First-principles data

| Formula | Space group | Case | Theory | Calculated bandgap [eV] |
|---|---|---|---|---|
| BiSbSe3 | R3m | - | r2SCAN+D4 | 0.4 |
| Ca4PSbO | Amm2 | ordered Amm2 structure with 67% unlike-atom pairs | PBEsol | 0.9 |
| Ba2MgBr6 | P-3m1 | - | HSE06@PBE | 3.7 |
| Li2GeS3 | Cc | - | HSE06@PBE | 3.4 |